K2NaLiTeSe in I212121
functional: GGA-PBEsol
remark: doubtful
hole mass (harmonic mean over directions): 0.729 m_e

SiSn in Pmma
functional: PET-OMAD-S (machine-learned potential)
remark: without LO-TO splitting
top optical phonon: 420 cm⁻¹

PbMn4Ca2Ge3 in Amm2, at the lattice parameters of Ba2Mn4PbGe3
functional: GGA-PBEsol
remark: without LO-TO splitting
top optical phonon: 250 cm⁻¹

ordered Al0.25In0.75P in P-43m, under uniaxial strain of -3% in the [111] direction, other dimensions fixed
functional: r²SCAN
energy relative to the unstrained cell: 9.828 meV/atom
uniaxial stress, positive in tension: -4.371 GPa

CuPtW in P4/nmm, (110) plane strained biaxially by +2%
functional: HISS+SOC
density of states within about 0.2 eV of the Fermi level: 0.295 states/eV per atom
energy relative to the unstrained cell: 8.356 meV/atom
mean in-plane stress, positive in tension: 4.532 GPa

ordered Sc0.75In0.25N in Cmmm, biaxially strained by +4.5% in the (001) plane, cell otherwise fixed
functional: r²SCAN
energy relative to the unstrained cell: 66.50 meV/atom
mean in-plane stress, positive in tension: 18.63 GPa

MoPt2-type Ni2Cr
functional: r²SCAN
bulk modulus: 258 GPa

Li2CsSb in R-3m
functional: GGA-PBEsol
remark: doubtful
static permittivity: 13.8